First-principles data

compound, symmetry, functional, remark, result
InGa2AlSb4, C2/m, HSE06, -, lowest zone-centre optic mode frequency (negative when imaginary) 31.18 cm-1
wurtzite cadmium monoxide, -, LDA, -, lowest zone-centre optic mode frequency (negative when imaginary) 54.29 cm-1
HgZn3S2Se2, Amm2, PET-OMAD-S (machine-learned potential), -, lowest zone-centre optic mode frequency (negative when imaginary) 26.24 cm-1; mean κ_lat (T = 300 K) 2.759 W m-1 K-1; average lattice thermal conductivity of the isotopically pure crystal at 300 K 2.844 W m-1 K-1
MgZnSe2, R3m, optPBE-vdW, -, volume 25.4 Å³ per atom
ZrSnO4, P21/c, r2SCAN, without LO-TO splitting, ω_max(Γ) 764 cm-1
NbV2C2, R-3m, PET-MAD-S 1.6 (machine-learned potential), -, volume 11.1 Å³ per atom
HgTa2O6, Imm2, GAM, -, lowest zone-centre optic mode frequency (negative when imaginary) -129.9 cm-1
ScPdF6, P-1, PET-OMat-S (machine-learned potential), without LO-TO splitting, ω_max(Γ) 589 cm-1